Computed values

Within DFT-PBEsol, Mg2 Mo1 O8 Sc2 W1 (C2/m, monoclinic) (ε_[010] = +0.75%, uniaxial) (remark: not the ground state; without LO-TO splitting) is found to have a highest-frequency Γ mode without LO–TO splitting of 661 cm^-1.

N3 Nb1 Ti1 W1 (P6̄, hexagonal) was studied in MACE-MPA-0 (machine-learned potential) (remark: without LO-TO splitting), where its highest-frequency Γ mode without LO–TO splitting equals 527 cm^-1.

Within DFT (LDA), Br2 Sn1 (C2/m, monoclinic) (ε_[100] = -1.5%, uniaxial) (remark: without LO-TO splitting) is found to have a highest-frequency Γ mode without LO–TO splitting of 161 cm^-1.

Cu2 La2 Zn1 (Immm, orthorhombic) was studied in PET-OMat-S (machine-learned potential) (remark: without LO-TO splitting), where its highest-frequency Γ mode without LO–TO splitting equals 172 cm^-1.